{"compound": "ZrPdCu", "space_group": "I4mm", "method": "WC", "N(E) within ~0.2 eV of E_F [states/eV per atom]": 0.506, "average Fermi velocity [10⁵ m/s]": 4.184}
{"compound": "ordered ZnSe0.25S0.5Te0.25", "space_group": "Cm, monoclinic", "system": "+1.2% uniaxial deformation along [100]", "method": "DFT (r2SCAN)", "min. optical phonon freq. at Γ (imag. as negative) [cm⁻¹]": 53.19}
{"compound": "Co2InGe2", "space_group": "P-3m1, trigonal", "method": "SevenNet-l3i5 (machine-learned potential)", "elastic stiffness constant C44 [GPa]": 20.51, "Poisson's ratio (Hill)": 0.389, "polycrystalline longitudinal sound velocity [km/s]": 4.249, "transverse elastic wave velocity in the polycrystal [km/s]": 1.810, "Debye characteristic temperature from elastic data [K]": 243.4}
{"compound": "ScInGaAl", "space_group": "Pmmm, orthorhombic", "method": "MS-PBEl", "N(E) within ~0.2 eV of E_F [states/eV per atom]": 0.426}
{"compound": "Zr4IrGa", "space_group": "I422", "method": "DFT (PBEsol)", "volume [Å³/atom]": 19.4}
{"compound": "Y2TeSeF2", "space_group": "C2/m, monoclinic", "system": "(010)-plane biaxial strain: +1%", "method": "DFT (PBEsol)", "remark": "doubtful", "static k value": 21.2}
{"compound": "Na2SnGeCl6", "space_group": "R3", "system": "-0.5% uniaxial strain along [1-100]", "method": "DFT (r2SCAN)", "density [g/cc]": 2.475, "mean nearest-neighbour distance [Å]": 2.531, "shortest Sn–neighbor distance in the first coordination shell [Å]": 2.568, "distance from tin to the furthest atom in its first coordination sphere [Å]": 2.569, "mean ε_trans [%]": 0.180}
{"compound": "YScNi2Al4", "space_group": "Amm2, orthorhombic", "method": "WC", "remark": "doubtful: it includes the strain energy of another functional's geometry", "ΔE_f [eV/atom]": -0.66}